At the r²SCAN level, a Ga atom (bonded to 4 O; 3.17 Å from the defect) at interstitial H (charge -1; as H on metal; nearest metals In at 1.9 Å, In at 1.9 Å, Ga at 3.2 Å, Ga at 3.2 Å and Zn at 3.3 Å) in amorphous InGaZnO4 of low density (4.75 g/cm³) (remark: not checked against measurements; a learned potential made the glass; usually not the lowest form at this charge; includes a lasting rearrangement of the glass; without the cell's charged background, about 0.2 eV higher per unit of positive charge; with the core hole its sign may differ) shows an initial-state Ga 1s core-level binding energy shift relative to the Ga average in the defect-free film of -0.17 eV and an initial-state ΔBE(Ga 1s) vs. the same atom without the defect of -0.07 eV.